Calculated properties

lone Y adatom on the H-terminated diamond(111) surface, one H per top-layer C atom / transition-state theory on PBEsol (remark: the same calculation in r2SCAN+rVV10 missed its lab check on barriers; the prefactor is assumed, and may be tenfold off; only a scale, as the barrier is under 3 kT) / single-path hopping rate in the most favourable direction at 25 °C 5.7e+12 s⁻¹ / single-path hopping rate in the most favourable direction at 100 °C 7.3e+12 s⁻¹ / single-path hopping rate in the most favourable direction at 250 °C 1e+13 s⁻¹ / single-path hopping rate in the most favourable direction at 400 °C 1.4e+13 s⁻¹
GaN, zinc–scandium complex (Zn_Ga–Sc_Ga), charge 0, spin 1/2, about Cs symmetry, nucleus: N with 2 Ga at 1.91 Å, 1 Zn at 1.97 Å and 1 Sc at 2.06 Å, 3.25 Å from the atom with the most spin / r2SCAN on HSE06 geometries (remark: in a test radical the isotropic part was over 25% off the all-electron value) / a_iso(¹⁴N) 4.37 MHz / dipolar hyperfine coupling T of ¹⁴N (A∥ = A_iso + 2T) 4.05 MHz